Simulation summary

Task: estimate the r2SCAN+rVV10 result for BaPb3Cl8 (I4/mmm).
Answer: in-plane (ab) hole effective mass 1.4 m0 and mh* (∥ c) 1.6 m0

Task: estimate the r2SCAN+U result for Fe3O4 (P2/m).
Answer: hole effective mass along the b axis 2.1 m0, mh* along a 2.5 m0 and mh* (∥ c) 40 m0

Task: estimate the DFT (r2SCAN) result for NaIO3 (sodium iodate) (P63).
Answer: in-plane (ab) hole effective mass 7.5 m0 and mh* (∥ c) 7.6 m0

Task: estimate the DFT (r2SCAN) result for CuScSe2 (C2/m).
Answer: hole effective mass along the b axis 0.45 m0, valence-band hole effective mass at an angle of 11° to the reciprocal axis a* 0.54 m0 and hole effective mass at 11° from the c axis 0.62 m0

Task: estimate the r2SCAN+rVV10 result for KDySiSe4 (P21).
Answer: hole effective mass along the b axis 0.41 m0, hole effective mass at 14 degrees from the crystallographic a direction 4.9 m0 and m* of holes at 14° from the normal to (001) 7.0 m0

Q: What does DFT (r2SCAN) give for Li6TeS2 (I4/mmm)?
A: The in-plane (ab) hole effective mass is 0.52 m0.

Task: estimate the r2SCAN+U result for FeCr2V3(PO4)6 (P1).
Answer: hole effective mass at 15° from [01−1] 10 m0 and hole effective mass at 15° from [1−10] 21 m0

Q: What does DFT (r2SCAN) give for Li2AgPS4 (Pmn21)?
A: The mh* (∥ c) is 1.6 m0, the hole effective mass along the b axis is 3.7 m0 and the mh* along a is 4.6 m0.

Task: estimate the r2SCAN+rVV10 result for PbS (Cmcm).
Answer: mh* along a 0.18 m0, mh* (∥ c) 0.18 m0 and hole effective mass along the b axis 1.9 m0
Experimentally, PbS (Fm-3m) has a hole mass of 0.1 m_e (approximate).

Task: estimate the r2SCAN+rVV10 result for C14H8Cl2 (P-1).
Answer: valence-band hole effective mass at an angle of 27° to the reciprocal axis a* 2.3 m0, hole effective mass at 5° from [1−10] 4.1 m0 and m* of holes at 4° from the normal to (001) 14 m0

Q: What does DFT (r2SCAN) give for ThCN (C2/m)?
A: The mh* along a is 0.66 m0 and the hole effective mass along the b axis is 0.68 m0.

Task: estimate the DFT (r2SCAN) result for Hf2ON2 (P21/m).
Answer: mh* along a 0.17 m0 and hole effective mass along the b axis 0.81 m0

Task: estimate the r2SCAN+rVV10 result for Y2BrCl2 (C2/m).
Answer: mh* along a 2.3 m0 and hole effective mass along the b axis 3.3 m0

Task: estimate the r2SCAN+rVV10 result for C18H20CuN4O6 (P-1).
Answer: hole effective mass at 12° from [101] 6.4 m0 and hole effective mass at 7° from [10−1] 12 m0

Task: estimate the DFT (r2SCAN) result for Ga3PSe3 (Pmn21).
Answer: mh* along a 0.34 m0 and mh* (∥ c) 2.1 m0

Q: What does r2SCAN+rVV10 give for AgSbCl6 (C2/m)?
A: The m*h (∥ [101]) is 0.63 m0, the hole effective mass along the b axis is 3.7 m0 and the hole effective mass at 2° from [10−1] is 22 m0.

Task: estimate the r2SCAN+U result for Li2MnF6 (P-3m1).
Answer: in-plane (ab) hole effective mass 17 m0 and mh* (∥ c) 3.0 m0

Q: What does DFT (r2SCAN) give for Y3NiAlS7 (P63)?
A: The in-plane (ab) hole effective mass is 2.2 m0 and the mh* (∥ c) is 3.9 m0.

Q: What does r2SCAN+U give for AgNiF3 (Pnma)?
A: The hole effective mass along the b axis is 12 m0, the mh* (∥ c) is 31 m0 and the mh* along a is 40 m0.

Task: estimate the DFT (r2SCAN) result for CuPdScO4 (Imma).
Answer: mh* (∥ c) 4.7 m0, hole effective mass along the b axis 8.8 m0 and mh* along a 9.3 m0

Q: What does DFT (r2SCAN) give for K2Zn2Mo3O12 (P21/c)?
A: The valence-band hole effective mass at an angle of 9° to the reciprocal axis a* is 27 m0 and the hole effective mass at 9° from the c axis is 49 m0.

Task: estimate the r2SCAN+U result for AcAl2CrO6 (C2/c).
Answer: hole effective mass along the b axis 7.1 m0, valence-band hole effective mass at an angle of 2° to the reciprocal axis a* 7.5 m0 and hole effective mass at 2° from the c axis 10 m0

Task: estimate the DFT (r2SCAN) result for In5GaS6 (P21/m).
Answer: hole effective mass at 2° from [101] 0.38 m0, hole effective mass along the b axis 0.51 m0 and hole effective mass at 26 degrees from the crystallographic a direction 5.2 m0

Task: estimate the DFT (r2SCAN) result for VO2F (P1).
Answer: effective hole mass at 17 degrees from the direction perpendicular to the a–c plane 2.1 m0, hole effective mass at 3° from [101] 4.6 m0 and valence-band hole effective mass at an angle of 25° to the reciprocal axis a* 37 m0